First-principles data

## LiAu6Zn2 (P42/mnm), (301) surface, slab: large
RPBE results
RPBE-calculated adsorption energy E_ads for OH: -0.04 eV
RPBE-calculated adsorption energy E_ads for H2O: -0.43 eV
DFT-RPBE adsorption energy of OH relative to that of H2O: 0.39 eV

## C54 TiSi2 (Fddd), slab: large
RPBE results
remark: −1.18 eV on another face
RPBE-calculated adsorption energy E_ads for OH: -0.53 eV

## La2Pd4Al3(131) (Cmce)
RPBE results
RPBE-calculated adsorption energy E_ads for OH: -1.67 eV

## La2Zn17 (R-3m)
RPBE results
remark: −0.94 eV on another face
RPBE-calculated adsorption energy E_ads for OH: -0.72 eV

## BaTa2V2O11 (R-3m), (0001) surface
RPBE results
RPBE-calculated adsorption energy E_ads for OH: 2.22 eV

## Sc2AgZn16(0001) (R3m)
RPBE results
remark: relaxed again to a volume 8% larger than its try's
RPBE-calculated adsorption energy E_ads for OH: -1.11 eV
RPBE ΔE_ads(*Cl): -1.67 eV
RPBE adsorption energy of Cl relative to that of OH: -0.561 eV

## NdIr2Zn9 (I41/amd), (110) surface
RPBE results
RPBE-calculated adsorption energy E_ads for OH: -0.86 eV
RPBE ΔE_ads(*Cl): -1.63 eV
RPBE adsorption energy of Cl relative to that of OH: -0.764 eV

## FeB-type ZrGe(101), slab: large
RPBE results
RPBE-calculated adsorption energy E_ads for OH: -2.119 eV

## NbNiGe (Pnma), (210) surface
RPBE results
RPBE-calculated adsorption energy E_ads for OH: -0.90 eV
RPBE ΔE_ads(*Cl): -1.32 eV
RPBE adsorption energy of Cl relative to that of OH: -0.422 eV

## Mn5Co3(100) (Cmmm)
RPBE results
RPBE-calculated adsorption energy E_ads for OH: -0.84 eV

## LaSnO(102) (P4/nmm)
RPBE results
RPBE-calculated adsorption energy E_ads for OH: -1.47 eV

## NbAl(010) (Cmmm)
RPBE results
RPBE-calculated adsorption energy E_ads for OH: -0.73 eV
RPBE ΔE_ads(*Cl): -1.35 eV
RPBE adsorption energy of Cl relative to that of OH: -0.622 eV